First-principles data

compound & case & theory & remark & activation energy from the adsorbed reactant [eV] \\
\hline
surface reaction CH₃CH₂CH₂C(ads) → CH₃CH₂CHC(ads) + H(ads) on C49-TiSi₂(021) with Si termination (lattice parameters a < c < b) & - & RPBE//rev-vdW-DF2 & - & 1.26 \\
the reaction AlH2(Me-amd)* → AlH2* + Me-amd* on Al/Ir-terminated IrAl(110) & Me-amd: N,N'-dimethylacetamidinate & RPBE//rev-vdW-DF2 & a bond is so stretched that an adsorbate may be little more than its pieces; the barrier may be far too high, as the path may not begin at the reactant's lowest pose; DFT didn't follow the whole path & 2.43 \\